monoclinic YSc2N3 in C2/m, #12; GGA-PBE; lattice constant a: 17.08 Å; lattice constant b: 3.290 Å; lattice constant c: 5.715 Å
rhombohedral ordered Na0.5Li0.5NbO3 in R3, #146, Ba on the Na site, 1 in 4; GGA-PBE (remark: doubtful: it includes the strain energy of another functional's geometry); substitution energy: -0.4 eV
Pb2ZrTiO6 in Pmm2; MACE-MPA-0 (machine-learned potential) (remark: doubtful: the cell is unstable against strain in DFT); shear modulus (Hill average): 24.02 GPa; Young's modulus (Hill average): 64.00 GPa; Poisson's ratio (Hill average): 0.332; vs experiment: PbZr0.5Ti0.5O3 (alloy): shear modulus 30 GPa (ceramic, sample possibly porous)
tetragonal BaAg2O2 in I41/amd, #141, neutral Ag interstitial, 30-atom cell, from the pure elements; PET-OMAD-S+D3(BJ) (machine-learned potential); formation energy: 1.6 eV
trigonal ordered K0.5Rb0.5AlGeO4 in P3, #143; revPBE+D3(BJ) (remark: doubtful); hole mass (harmonic mean over directions): 2.349 m_e
Ge-I(111) surface, 13.1 Å film, hydrogen-capped; DFT-LDA; surface energy relative to the bulk and H2 molecules: 0.170 J/m²
wurtzite CdO in P63mc, under -1% of biaxial strain in the (0001) plane; GGA-PBEsol; lattice constant a: 3.601 Å; lattice constant c: 5.781 Å
monoclinic CoNiBr4 in C2/m, #12, freestanding sheet, 2 layers; rev-vdW-DF2; largest spin moment on one atom: 2.367 μB
monoclinic Sc3InGa2N6 in Cm, #8; BLYP; hole mass (harmonic mean over directions): 0.616 m_e
rhombohedral WSSe in R3m, #160, freestanding sheet, 1 layer; vdW-DF-cx (remark: doubtful); ionization energy: 5.2 eV
zinc-blende AlAs in F-43m, #216, neutral Al interstitial, 54-atom cell; r2SCAN0 (remark: doubtful); net spin moment of the cell: 1 μB
MgCdIn4O8 in F-43m; GGA-PBEsol; elastic constant C44: 64.40 GPa
Ga4PAs2Sb in Cm, (010) surface, 10.3 Å film; r2SCAN+D3(BJ); electron affinity: 4.1 eV
Ge5STe4 in Cm, (010) surface, 8.3 Å film; GGA-PBE; mean distance to the nearest neighbour: 2.688 Å; distance between the film's outermost nuclei: 6.605 Å; shortest distance between two atoms: 2.385 Å
orthorhombic Li4CuAgAu2O4 in Fmm2, #42; PBE0; calculated band gap: 2.9 eV
cubic AlP(110) surface, 5.8 Å film; DFT-LDA (remark: doubtful: it includes the strain energy of another functional's geometry); surface energy: 1.2 J/m2
ZrCoH3 in Cmcm, (100) surface, 5.3 Å film; CHGNet 0.3.0 (machine-learned potential); surface energy: 0.7 J/m2
trigonal CoPdNi in P3m1, #156; EAM (force field); shear modulus (Hill average): 55.82 GPa; Young's modulus (Hill average): 150.1 GPa; elastic constant C11: 254.7 GPa; elastic constant C12: 122.7 GPa; elastic constant C13: 104.6 GPa; elastic constant C33: 268.9 GPa
cubic Mo3Ni(111) surface in Pm-3m, #221, 4.4 Å film; GGA-PBEsol; mean distance to the nearest neighbour: 2.545 Å; distance between the film's outermost nuclei: 2.143 Å; shortest distance between two atoms: 2.535 Å
hexagonal VC(11-20) surface in P-6m2, #187, 8.4 Å film; r²SCAN (remark: doubtful); work function: 4.2 eV; vs experiment: VC (Fm-3m): work function 3.8 eV
Mn3Sn in P63/mmc; PET-OMat-S (machine-learned potential); volume: 13 Å³/atom
rhombohedral ScAlO3 in R32, #155, neutral O-site vacancy (next to 2 Al), 40-atom cell, from the pure elements; WC (remark: doubtful: it includes the strain energy of another functional's geometry); formation energy: 6.9 eV
monoclinic Bi3SbTe6 in Pm, #6, freestanding sheet, 2 layers; r2SCAN+rVV10 (remark: doubtful); ionization energy: 5.1 eV
TaNbRu2 in P4/mmm, (110) surface, 4.3 Å film; r²SCAN; density of states within about 0.2 eV of the Fermi level: 0.905 states/eV per atom
monoclinic ordered Hf2.5Zr0.5AlN in Cm, #8; GGA-PBEsol; mean distance from Al to its 8 nearest neighbours: 2.861 Å
orthorhombic CoMnAs2(100) surface in Pmn21, #31, 6.9 Å film; DFT-LDA; work function: 4.8 eV
CaMn2P2 in P-3m1, (11-20) surface, 3.7 Å film; GGA-PBE (remark: doubtful: it includes the strain energy of another functional's geometry); surface energy: 1.2 J/m2
anatase HfO2(001) surface, 10.5 Å film; HSE06@PBE; calculated smallest direct gap: 5.670 eV; vs experiment: bulk HfO2 (phase not stated): smallest direct gap 5.9 eV
ZrNiGe2 in Pmn21, (100) surface, 3.9 Å film; vdW-DF-cx (remark: doubtful: it includes the strain energy of another functional's geometry); surface energy: 1.5 J/m2
Bi2GaSbS6, freestanding sheet; r²SCAN (remark: doubtful: it includes the strain energy of another functional's geometry); formation energy: -0.4 eV/atom
In2SeS in Pm, sheet, 1 layer; HSE; ionization energy: 6.6 eV
monoclinic ordered GeS0.25Se0.25Te0.5 in Pm, #6, freestanding sheet, 2 layers; DFT-LDA (remark: doubtful); mean electron effective mass: 0.18 m_e